CuPt3Ge6 (space group R-3m, no. 166), +1% [0001] uniaxial strain; MACE-MPA-0 (machine-learned potential); energy relative to the unstrained cell 0.721 meV/atom; uniaxial stress, positive in tension 1.276 GPa
CuMnYAs2 (space group I-4m2, no. 119); HSE06 (remark: not the ground state; doubtful: it includes the strain energy of another functional's geometry); formation energy -0.7 eV per atom
Pt3Fe5 (space group I4/mmm, no. 139); PBEsol; volume 13 Å³ per atom
ZnMnCaF6 (space group P312, no. 149); MACE-MPA-0 (machine-learned potential); bulk modulus 74 GPa